## ordered AsSbSe<sub>0.5</sub>STe<sub>1.5</sub> in #2
PBE+D3(BJ) results
remark: doubtful: the gap is so narrow that the bands may be inverted
average electron effective mass: 0.15 m₀

## MoRu<sub>3</sub> in #225
DFT-PBE results
average volume per atom: 15 A^3/atom

## ordered Sb<sub>2</sub>S<sub>1.5</sub>Te<sub>1.5</sub>, two-dimensional crystal
DFT-PBE results
lattice parameter a: 4.125 Å
b: 7.145 Å
thickness t measured between outermost atomic centres: 7.198 Å

## ordered Al<sub>0.5</sub>In<sub>0.5</sub>N in #115
DFT-PBEsol results
θ<sub>D</sub> from elastic constants: 537.0 K

## LaMnAs(100) in #129, 10.0-Å-thick slab
DFT-PBEsol results
net magnetic moment μ: 0.6 Bohr magnetons per atom

## ordered CsK<sub>0.5</sub>Rb<sub>0.5</sub>S<sub>3</sub>(010) in #8, 11.4-Å-thick slab
DFT (LDA) results
ionization energy: 4.7 eV

## MgCdZn2O4 in Amm2, (010) surface, 4.0 Å film
PBE+D4 results
work function φ: 5.6 eV

## FeCo<sub>2</sub>Sn<sub>3</sub> in #51, germanium incorporated on the tin sublattice (Ge<sub>Sn</sub>) (next to 2 Co and 4 Fe), doped with 8.33% germanium
DFT-PBE results
D(E) averaged from about 0.4 eV below to about 0.4 eV above E<sub>F</sub>: 0.868 states/eV per atom
spin polarisation of the electronic states near the Fermi level: -25.58 %
total spin moment per cell: 5.636 μB
maximum local spin moment: 1.667 μB